| compound | symmetry | system | theory | result |
|---|---|---|---|---|
| Fe2PdF6 | P4_2/mnm | temperature: 300, grain: 50 | r2SCAN+U | 4-phonon to total scattering rate ratio τ_4ph⁻¹/τ_tot⁻¹ for heat-carrying modes (phonon BTE, r2SCAN+U, 300 K) 12.7 %; thermal-conductivity-weighted median phonon mean free path Λ50 at 300 K (Boltzmann transport, r2SCAN with Hubbard U) 22.2 nm; proportion of r2SCAN+U κ_lat remaining with grain-boundary scattering in 50 nm grains at 300 K 66 % |
| GeW2O6 | P4_2/mnm | temperature: 300 | r2SCAN+U | 4-phonon to total scattering rate ratio τ_4ph⁻¹/τ_tot⁻¹ for heat-carrying modes (phonon BTE, r2SCAN+U, 300 K) 3.6 %; thermal-conductivity-weighted median phonon mean free path Λ50 at 300 K (Boltzmann transport, r2SCAN with Hubbard U) 45.0 nm |
| chromium tantalate | P2/m | temperature: 300 | r2SCAN+U | 4-phonon to total scattering rate ratio τ_4ph⁻¹/τ_tot⁻¹ for heat-carrying modes (phonon BTE, r2SCAN+U, 300 K) 8.0 %; thermal-conductivity-weighted median phonon mean free path Λ50 at 300 K (Boltzmann transport, r2SCAN with Hubbard U) 34.1 nm |
| Tl2Ni2(SO4)3 | P2_13 | temperature: 300 | r2SCAN+U | 4-phonon to total scattering rate ratio τ_4ph⁻¹/τ_tot⁻¹ for heat-carrying modes (phonon BTE, r2SCAN+U, 300 K) 22.0 %; thermal-conductivity-weighted median phonon mean free path Λ50 at 300 K (Boltzmann transport, r2SCAN with Hubbard U) 31.8 nm |
| MnSnSiO6 | P312 | temperature: 300 | r2SCAN+U | 4-phonon to total scattering rate ratio τ_4ph⁻¹/τ_tot⁻¹ for heat-carrying modes (phonon BTE, r2SCAN+U, 300 K) 2.3 %; thermal-conductivity-weighted median phonon mean free path Λ50 at 300 K (Boltzmann transport, r2SCAN with Hubbard U) 117.3 nm |
| LiFe2Rh3O8 | P4_332 | temperature: 300, grain: 50 | r2SCAN+U | 4-phonon to total scattering rate ratio τ_4ph⁻¹/τ_tot⁻¹ for heat-carrying modes (phonon BTE, r2SCAN+U, 300 K) 3.7 %; thermal-conductivity-weighted median phonon mean free path Λ50 at 300 K (Boltzmann transport, r2SCAN with Hubbard U) 272.5 nm; proportion of r2SCAN+U κ_lat remaining with grain-boundary scattering in 50 nm grains at 300 K 23 % |
| BeCo2O4 | Pnma | - | r2SCAN+U+rVV10 | 4-phonon to total scattering rate ratio τ_4ph⁻¹/τ_tot⁻¹ for heat-carrying modes (phonon BTE, r2SCAN+U, 300 K) 1.0 %; thermal-conductivity-weighted median phonon mean free path Λ50 at 300 K (Boltzmann transport, r2SCAN with Hubbard U) 155.8 nm; directionally averaged isotopically pure lattice thermal conductivity κ_lat at 300 K from the Boltzmann transport equation with r²SCAN+U 84.47 W/(m·K) |
| LuVWO6 | Pna2_1 | temperature: 300 | r2SCAN+U | 4-phonon to total scattering rate ratio τ_4ph⁻¹/τ_tot⁻¹ for heat-carrying modes (phonon BTE, r2SCAN+U, 300 K) 2.9 %; thermal-conductivity-weighted median phonon mean free path Λ50 at 300 K (Boltzmann transport, r2SCAN with Hubbard U) 55.4 nm |